{"formula": "NaTlSrI4", "sg": "Imma", "xc": "r2SCAN+rVV10", "formation energy [eV per atom]": -1.41}